| compound | symmetry | method | remark | energy relative to the Fmmm phase [meV per atom] |
|---|---|---|---|---|
| CuGe2 | I4/mmm | LAK | doubtful: it includes the strain energy of another functional's geometry | 98.62 |